First-principles data

BaIrRh2In4(10-10) slab (R-3m), film thickness 5.2 Å
functional: DFT (LDA)
remark: doubtful: it includes the strain energy of another functional's geometry
surface energy: 1.23 J/m2

RbVO3 (rubidium metavanadate) (Pbcm), (010) slab, film thickness 22.6 Å
functional: DFT-PBEsol
surface energy: 0.22 J/m2

Rb4BeP2(11-20) slab (R-3m), film thickness 8.6 Å
functional: r²SCAN+SOC
remark: doubtful: it includes the strain energy of another functional's geometry
surface energy: 0.33 J/m2

avogadrite (potassium borofluoride) (Pnma), (100) slab, film thickness 4.3 Å
functional: rev-vdW-DF2
remark: doubtful: it includes the strain energy of another functional's geometry
surface energy: 0.23 J/m2